DFT (r2SCAN) run on Ca2RhAl3 (space group R-3m) finished: atomic volume = 20 Å³ per atom
DFT (r2SCAN) run on CuPtWO6 (space group Pc) finished: C11 = 243 GPa, C12 = 188 GPa, C13 = 162 GPa, C22 = 243 GPa, C23 = 161 GPa, C33 = 388 GPa